1. film of tetragonal indium(101) on tetragonal scandium phosphate (100): r²SCAN+rVV10 minimum distance across the interface d_min 2.51 Å, interfacial dipole -0.09 eV
2. R-3m AgScO2(0001) on C2/m BaBiO3(20-1): r²SCAN+rVV10 with HSE06 band edges valence band offset (AgScO2 relative to BaBiO3) -0.63 eV, conduction band offset (AgScO2 relative to BaBiO3) 2.30 eV
3. film of cubic scandium trialuminide (100) on monoclinic hexaindium heptasulfide (101): r²SCAN+rVV10 (remark: this method failed a lab check: work of separation) interface separation energy 1.26 J m⁻²
4. film of tetragonal copper aluminum ditelluride (110) on cubic ruthenium monosilicide (110): r²SCAN+rVV10 interface separation energy 1.57 J m⁻², minimum distance across the interface d_min 2.26 Å, interfacial dipole -0.76 eV
5. film of cubic indium arsenide (110) on tetragonal praseodymium oxyiodide (001): r²SCAN+rVV10 interface separation energy 0.22 J m⁻², minimum distance across the interface d_min 3.76 Å, interfacial dipole 0.24 eV
6. gallium germanium telluride/germanium selenide heterobilayer: HSE06 with r²SCAN's spin-orbit shift theoretical band gap E_g of GeSe 1.819 eV, theoretical band gap E_g of GaGeTe 1.585 eV
7. CuAl–gallium nitride (0001) interface: r²SCAN interface energy per unit area -0.51 J m⁻²
8. nickel monoboride–germanium(001) interface: r²SCAN interface energy per unit area 0.74 J m⁻²
9. orthorhombic strontium carbonate (101) on top of cubic lutetium oxide (100): r²SCAN+rVV10 with HSE06 band edges valence band offset (SrCO3 relative to Lu2O3) -0.88 eV, conduction band offset (SrCO3 relative to Lu2O3) -0.20 eV
10. film of tetragonal hafnium silicate (101) on cubic copper(100): r²SCAN+rVV10 (remark: this method missed its lab check) out-of-plane static dielectric constant of the film material (bulk value) 11.4, bulk electronic dielectric constant of the film material normal to the interface 3.77
11. orthorhombic antimony trisulfide (100) on top of orthorhombic thallium fluoride (100): r²SCAN+rVV10 with HSE06 band edges valence band offset (Sb2S3 relative to TlF) 0.34 eV, conduction band offset (Sb2S3 relative to TlF) -1.37 eV
12. film of monoclinic tantalum diantimonide (20-1) on silica(100) [I-42d]: r²SCAN+rVV10 minimum distance across the interface d_min 1.97 Å
13. GaAs/In0.4375Al0.0625Ga0.5P on GaAs(001): HSE06 with spin–orbit coupling conduction band offset (In0.4375Al0.0625Ga0.5P relative to GaAs) 0.259 eV, valence band offset (GaAs relative to In0.4375Al0.0625Ga0.5P) 0.494 eV, theoretical band gap E_g of GaAs 1.304 eV, theoretical band gap E_g of In0.4375Al0.0625Ga0.5P 2.058 eV
14. hexagonal BaAgP(10-10) on top of cubic indium phosphide (110): r²SCAN+rVV10 with HSE06 band edges valence band offset (BaAgP relative to InP) 1.24 eV, conduction band offset (BaAgP relative to InP) 0.59 eV
15. Cu3Se2 on 3C-SiC(001): r²SCAN interface energy per unit area 1.02 J m⁻²
16. a-Hf0.5Si0.5O1.22N0.52 deposited on 4H-SiC: dielectric-dependent PBE0 (remark: a learned potential made the glass) theoretical insulator bandgap E_g 5.487 eV